Calculated properties

crystal	space group	system	functional	remark	result
Nb4MnRuIr6	C2/m	-	vdW-DF	-	density of states N(E) averaged over approximately EF ± 0.4 eV 0.642 states/eV per atom; spin polarisation of the electronic states near the Fermi level -12.27 %; maximum spin magnetic moment on a single atom 2.357 μB
NbFe2	Fd-3m	Mo(Fe), 1 out of 16	PBEsol	-	density of states N(E) averaged over approximately EF ± 0.4 eV 1.334 states/eV per atom; spin polarisation of the electronic states near the Fermi level -5.31 %; total spin magnetic moment of the cell 11.81 μB; maximum spin magnetic moment on a single atom 1.079 μB
Mg3RuPd2In3	P-62m	-	PBEsol	-	density of states N(E) averaged over approximately EF ± 0.4 eV 0.434 states/eV per atom; isotropic shear modulus μ (Hill approximation) 35.21 GPa; modulus of elasticity (Hill average) 93.86 GPa; C11 158.9 GPa; C12 89.12 GPa; C13 70.14 GPa
beta-WP2	-	-	HSE06	-	density of states N(E) averaged over approximately EF ± 0.4 eV 0.133 states/eV per atom
Mg14GaSn	Amm2	neutral V(Mg) (site 5 of 7), supercell size: 32 atoms	r²SCAN	-	density of states N(E) averaged over approximately EF ± 0.4 eV 0.356 states/eV per atom
MnFe8Co3Ni4	P4mm	-	HSE06	-	density of states N(E) averaged over approximately EF ± 0.4 eV 0.453 states/eV per atom; spin polarisation of the electronic states near the Fermi level -57.93 %; maximum spin magnetic moment on a single atom 3.436 μB
SrNi3O4	Pm-3n	-	PBEsol	-	density of states N(E) averaged over approximately EF ± 0.4 eV 0.535 states/eV per atom
La2SbTe3	P4/nmm	neutral Te vacancy (site 3 of 3), 24-atom cell	r²SCAN	doubtful	density of states N(E) averaged over approximately EF ± 0.4 eV 0.246 states/eV per atom
Sc2BiTe	R-3m	neutral V(Bi), supercell size: 28 atoms	r²SCAN	-	density of states N(E) averaged over approximately EF ± 0.4 eV 0.638 states/eV per atom
V5GaGe2	C2/c	-	PBEsol	-	density of states N(E) averaged over approximately EF ± 0.4 eV 0.831 states/eV per atom
YFeC	P4_2/mmc	Sr(Y), 1 out of 8	r2SCAN+rVV10	-	density of states N(E) averaged over approximately EF ± 0.4 eV 0.631 states/eV per atom; spin polarisation of the electronic states near the Fermi level -43.98 %; maximum spin magnetic moment on a single atom 2.025 μB
Zr2InN MAX phase	-	-	HSE06	-	density of states N(E) averaged over approximately EF ± 0.4 eV 0.303 states/eV per atom
Ca2Mg3Ga	R-3m	neutral V(Mg), supercell size: 24 atoms	TM	-	density of states N(E) averaged over approximately EF ± 0.4 eV 0.638 states/eV per atom
A15 Cr3Si	-	In(Cr), 1 out of 24	rMS-RPBEl	-	density of states N(E) averaged over approximately EF ± 0.4 eV 0.719 states/eV per atom
Ba2HfFeO6	Fm-3m	neutral V(Ba), supercell size: 30 atoms	PBEsol	-	density of states N(E) averaged over approximately EF ± 0.4 eV 0.245 states/eV per atom; spin polarisation of the electronic states near the Fermi level -91.08 %; total spin magnetic moment of the cell 8 μB; maximum spin magnetic moment on a single atom 1.984 μB
WTiSi2C4	P3m1	Sn(Si) (site 2 of 2), 25% Sn doping	PBEsol	-	density of states N(E) averaged over approximately EF ± 0.4 eV 0.278 states/eV per atom
NiZnGa	P4_2/mmc	neutral V(Ni), supercell size: 24 atoms	PBEsol	-	density of states N(E) averaged over approximately EF ± 0.4 eV 0.367 states/eV per atom
Sn3Ge7Si2	P3m1	neutral Ge-on-Sn antisite (next to 1 Ge and 3 Sn), 36-atom cell	PBEsol	doubtful	density of states N(E) averaged over approximately EF ± 0.4 eV 0.167 states/eV per atom
TaWS3Se	-	N(S) (site 1 of 3) in a sheet, 1 out of 18	r²SCAN	-	density of states N(E) averaged over approximately EF ± 0.4 eV 0.427 states/eV per atom
Rh2Ga2Ge	P-3m1	Pb(Ga), 1 out of 12	r2SCAN+SOC	-	density of states N(E) averaged over approximately EF ± 0.4 eV 0.442 states/eV per atom
CrMn5Fe2	I4/mmm	-	PBEsol	doubtful	density of states N(E) averaged over approximately EF ± 0.4 eV 1.163 states/eV per atom; spin polarisation of the electronic states near the Fermi level -12.58 %; maximum spin magnetic moment on a single atom 1.826 μB
Ti2CF2	-	neutral F vacancy in a sheet, 45-atom cell	r2SCAN+D3(BJ)-ATM	-	density of states N(E) averaged over approximately EF ± 0.4 eV 0.348 states/eV per atom
cubic Laves phase ZrCo2	-	Hf(Zr), 1 out of 8	optB88-vdW	-	density of states N(E) averaged over approximately EF ± 0.4 eV 1.244 states/eV per atom
Hf4Zr3Ti	Pmn2_1	Y(Zr) (site 1 of 2), 1 out of 12	HSE06	-	density of states N(E) averaged over approximately EF ± 0.4 eV 0.644 states/eV per atom